Computed values

compound; space group; system; method; remark; result
β-Si3N4(0001) with 6.0 NH2 and 6.0 NH per nm²; -; "F atom (in F5Mo; bonded to Mo; 2.1 Å above the adsorbate-free surface's top heavy atom; one of 4 alike) of reacted MoF6 (split into F5H2MoN (with NH2 from the slab, with no bond to the surface) and F (on Si)), coverage 0.67 per nm²"; r²SCAN on r²SCAN+rVV10 geometries; other products may be lower; "Bader charge of F (ground state) -0.60 e; range of the initial-state F 1s shifts over the like atoms (highest less lowest) 0.38 eV"
aqueous cleavage of the Hf-O bond of Hf(OH)3-OAl(OH)2(H2O) (a cluster model of doped or mixed HfO2) by acid hydrolysis with H3O⁺; -; 1 M etchant, +3 explicit H2O, hydrolytic cleavage; ωB97M-V/SMD//B3LYP-D4; "this method missed its lab check; the change with temperature is unreliable; the metal has fewer neighbors than in many solids, so may react far more easily than its film; the metal may hold too few waters; ωB97M-V's barriers on metals are below measured ones; forms with a further bridge, which can be much lower, were left out"; "Gibbs energy barrier at 80 °C (largest rise from the reactants or any minimum reached first) 45.7 kJ/mol; log10 of the Eyring rate per bond in s⁻¹ (80 °C, 1 mol/L of etchant) 6.1; Gibbs energy barrier at 160 °C (largest rise from the reactants or any minimum reached first) 48.1 kJ/mol; log10 of the Eyring rate per bond in s⁻¹ (160 °C, 1 mol/L of etchant) 7.2"
SiN* ⟶ N* + Si* dissociation on the Si-terminated (10-12) facet of TaSi2; -; -; rev-vdW-DF2; "not checked against measurements; the surface itself rearranges"; reaction energy (each species adsorbed separately) 0.27 eV
Co; Fm-3m; O-O pair (interstitial O), 108-site supercell, 3.66 Å apart, sharing 1 host neighbour, each O beside 6 Co; r2SCAN; -; "change in the relaxation volume on pairing -0.2 Å³; largest displacement of a host atom 0.24 Å; Bader charge of O -1.15 e; shortest O-Co distance 1.83 Å"
H-covered Si(001)-2×1, with its top layer of Ge; -; reaction H* + H* → H2(g) (recombinative desorption) at the two atoms of one dimer (Ge-H and Ge-H), slab model with a 2.36 nm² lateral cell; transition-state theory on ωB97M-V//r²SCAN+rVV10 with a CCSD(T) cluster correction; r2SCAN+rVV10 missed its lab check on barriers; "log10 of the rate constant of crossing the barrier in s⁻¹ (400 °C) -4.9; log10 of the rate constant of crossing the barrier in s⁻¹ (600 °C) -0.6; log10 of the rate constant of crossing the barrier in s⁻¹ (800 °C) 2.1; log10 of the rate constant of crossing the barrier in s⁻¹ (1000 °C) 3.9"
interstitial H in amorphous In-Ga-Zn oxide (In:Ga:Zn = 2:1:1); -; 171-atom sample no. 2, Fermi level at the conduction band minimum, against ½H2; HSE06; "a learned potential made the glass; not checked against measurements"; "formation energy at the most stable site (charge +1) -1.09 eV; formation energy at the most stable site (charge -1, counting only the hydride at -1) 0.74 eV; formation energy at the most stable site (charge -1, as a hydroxyl beside two trapped electrons) -0.23 eV"
an isolated pair of neutral C and Ne atoms; -; lowest electronic state found, relative to the separate atoms; scalar-relativistic LDA; not checked against measurements; "interaction energy (0.07 Å apart) 7912.4 eV; interaction energy (0.1 Å apart) 4730.5 eV; interaction energy (0.125 Å apart) 3324.7 eV; interaction energy (0.15 Å apart) 2440.7 eV; interaction energy (0.2 Å apart) 1447.3 eV; interaction energy (0.25 Å apart) 949.1 eV"
InGaZnO4 (R3m) with W on 11.1% of the Zn sites (1.4×10²¹ cm⁻³); -; crystal with Ga and Zn in separate layers, periodic array of neutral dopants, at the undoped r2SCAN lattice, site symmetry m, no spin-orbit coupling; HSE06 on r²SCAN geometries; not checked against measurements; Fermi level above the conduction band edge (undoped host with as many electrons in jellium) 2.001 eV
second transition state in the aqueous cleavage of the Si-N bond of SiF3-NHSi(OH)3 (a cluster model of silicon nitride) by HF with H3O⁺; -; "3 further explicit waters, etchant at 1 mol/L, its parts already together, associative path; at this point: H transfer"; ωB97M-V/SMD//B3LYP-D4; -; "Si-N Wiberg bond order (bond to the leaving group) 0.62; intrinsic atomic orbital charge on the central Si 2.04 e; intrinsic atomic orbital charge on the leaving N -1.11 e"
reaction Ti(CH3CH(CH3)O)2(NH2)* → Ti(CH3CH(CH3)O)(NH2)* + CH3CH(CH3)O* on N/Ti-terminated TiN(100); -; -; RPBE//rev-vdW-DF2; -; activation barrier from the adsorbed reactant 1.46 eV
reaction Ru(dmbd)(CO)3* → Ru(CO)3* + dmbd* on Ru(10-15); -; dmbd: 2,3-dimethylbutadiene; RPBE//rev-vdW-DF2; this method puts whole depositions too far uphill; reaction energy (each species adsorbed separately) -1.89 eV
clean (111) surface of rhodium; -; "surface Rh atom (bonded to H and 9 Rh, and to Si of the adsorbate; 0.1 Å above the adsorbate-free surface's top heavy atom) beside intact adsorbed SiH(NMe2)3, adsorbate coverage of 1.01 per nm²"; PBEsol ΔSCF on r²SCAN+rVV10 geometries; "its lab check passed, but had no case like this; partly dissociated, with a bond stretched by over 18%; at best metastable, as a reacted form is lower"; "core-level Rh 3d5/2 binding energy (from the Fermi level, calibrated to one measured line) 307.14 eV; core-level Rh 3d5/2 binding-energy shift (relative to the substrate's own line) -0.08 eV"